Computed values

HSE06 gives trigonal LiSrCuCl6 [#149] a highest phonon frequency at q = 0 for the cell used in the calculation of 275.4 cm⁻¹ and a largest on-site spin moment of 0.854 μB. r2SCAN predicts that rhombohedral SrAl2SnO6 [#146] has a highest phonon frequency at q = 0 for the cell used in the calculation of 753.1 cm⁻¹. PBEsol gives orthorhombic SrCl2 [#62] a highest phonon frequency at q = 0 for the cell used in the calculation of 213.9 cm⁻¹. r²SCAN+D3(BJ)-ATM predicts that InGaV2O8 [C2/m] has a highest phonon frequency at q = 0 for the cell used in the calculation of 955.2 cm⁻¹ and an enthalpy of mixing ΔH_mix from the Cmcm end members InVO4 and GaVO4 of -1.015 meV/atom. PBEsol predicts that monoclinic MgCdZnS3 [#8] has a highest phonon frequency at q = 0 for the cell used in the calculation of 349.3 cm⁻¹. MACE-MPA-0 (machine-learned potential) predicts that cubic Ce3SnO8 [#221] has a highest phonon frequency at q = 0 for the cell used in the calculation of 570.1 cm⁻¹. HSE06 predicts that monoclinic Mg2NbN3 [#15] has a highest phonon frequency at q = 0 for the cell used in the calculation of 816.3 cm⁻¹. AM05 predicts that cubic AgIn2AlF6 [#225] has a highest phonon frequency at q = 0 for the cell used in the calculation of 543.6 cm⁻¹. PET-MAD-S 1.6 (machine-learned potential) predicts that cubic CuAgP [#216] has a highest phonon frequency at q = 0 for the cell used in the calculation of 302.6 cm⁻¹ and an enthalpy of mixing ΔH_mix from the Fm-3m end members Cu2P and Ag2P of 89.45 meV/atom. r²SCAN+rVV10 predicts that monoclinic CdSnBr4 [#12] has a highest phonon frequency at q = 0 for the cell used in the calculation of 163.3 cm⁻¹. HSE06 predicts that YBi3O4Se2 [Amm2] has a highest phonon frequency at q = 0 for the cell used in the calculation of 530.9 cm⁻¹ and an enthalpy of mixing ΔH_mix from the I4/mmm end members Bi2O2Se and Y2O2Se of 0.347 meV/atom. HSE06 gives monoclinic IrRhP2S2 [#4] a highest phonon frequency at q = 0 for the cell used in the calculation of 492.5 cm⁻¹ and an enthalpy of mixing ΔH_mix from the P213 end members IrPS and RhPS of -0.625 meV/atom.